Task: estimate the HISS result for InGa3NAs3 (space group Pmm2) (remark: doubtful).
Answer: calculated smallest direct gap 0.693 eV